First-principles data

With r2SCAN, we obtain for CHf$_4$N$_3$ (Pm-3m, no. 221) a crystallographic density D$_x$ of 13.50 g/cm^3, a cohesive energy E$_c$ of 7.66 eV per atom and a DOS at E$_F$ of 0.26 per eV per atom. Calculations on I$_4$Sn$_2$Te$_3$ (P-3m1, no. 164) with rev-vdW-DF2 yield a V/N of 38.2 Å³ per atom. Calculations on Y3Rh (Pnma) with r2SCAN+D4 yield a crystallographic density D$_x$ of 5.69 g/cm^3, an E$_{hull}$ (compound itself excluded from the hull) of -6 meV per atom and a DOS at E$_F$ of 0.89 per eV per atom. With r2SCAN, we obtain for Cs$_2$PoS$_2$ (Immm, no. 71) a high-frequency relative permittivity of 5.64, a lowest zone-center optical phonon frequency of 36 cm-1, a highest Γ-point phonon frequency including LO–TO splitting of 252 cm-1 and a mean polar phonon frequency of 45 cm-1. Calculations on Be$_2$Nb$_2$O$_5$ (R3m, no. 160) with r2SCAN yield a maximum magnetic moment on an individual atom of 0.08 Bohr magnetons, a volume magnetization μ$_{0M}$ of 0.02 T, a magnitude of the spin polarization at the Fermi level of 77 % and an energy gain of the FM state over the most stable alternative spin configuration of 4.9 meV per magnetic atom. With phonons alone in r2SCAN, at 300 K, we obtain for C$_2$Ta$_2$Ti (R-3m, no. 166) an electronic mean free path ℓ at T = 300 K calculated with r²SCAN of 17.3 nm. With PBEsol, we obtain for Hf$_2$N$_3$Sr (P-3m1, no. 164) a magnetic moment per atom of 0.00 μ_B/atom. Calculations on InTeCl (Pnnm) with r2SCAN+rVV10 yield a lowest zone-center optical phonon frequency of 23 cm-1 and a highest Γ-point phonon frequency including LO–TO splitting of 327 cm-1. With r2SCAN+rVV10, we obtain for Ge$_2$Te$_3$Tl$_2$ (C2, no. 5) a formation enthalpy of -0.12 eV per atom. With r2SCAN+rVV10, we obtain for zinc(II) sulfate (Cmcm, no. 63) (remark: without LO-TO splitting) a highest-frequency Γ mode without LO–TO splitting of 1238 cm-1. With r2SCAN, we obtain for CuZr$_2$ (I4/mmm, no. 139) a bulk resistivity at room temperature of 34.4 micro-ohm cm. Calculations on Al$_2$BaPt$_3$ (P6/mmm, no. 191) with PBEsol yield a ρ(300 K) for 8 nm × 8 nm wire of 11.2 micro-ohm cm. Calculations on Ge$_2$OsTh$_2$ (C2/m, no. 12) with r2SCAN yield a V/N of 23.2 Å³ per atom. With r2SCAN+rVV10, we obtain for Ga$_2$OSe$_2$ (P-3m1, no. 164) a magnetic moment per atom of 0.00 μ_B/atom. With r2SCAN+D4, we obtain for aluminum oxide iodide (Pmmn, no. 59) a lowest zone-center optical phonon frequency of 51 cm-1 and a highest Γ-point phonon frequency including LO–TO splitting of 717 cm-1. With r2SCAN+rVV10, we obtain for beta-cadmium indium selenide (I-4, no. 82) a theoretical Kane energy E$_P$ of the lowest direct interband transition of 6.52 eV and a theoretical absorption onset offset E$_{onset}$ − E$_g$ of 0.06 eV.